{"formula": "erbium monosilicide (ErSi)", "sg": "Pnma, No. 62", "experiment": "density = 7.874 g/cm³ (FeB type, X-ray)", "xc": "r²SCAN", "density [g/cm³]": 7.80, "energy above competing phases [meV/atom]": -70, "states at Fermi level [per eV per atom]": 0.42}
{"formula": "Cd3BeS4", "sg": "Pmn21", "xc": "r²SCAN+rVV10", "density [g/cm³]": 4.52, "energy above competing phases [meV/atom]": 19, "cohesive energy [eV/atom]": 3.40}